Calculated properties

Task: estimate the HISS result for the (11-20) AgMnSe<sub>2</sub> surface [R3m] (5.5 Å film) (remark: not the ground state).
Answer: largest spin moment on one atom 4.362 μB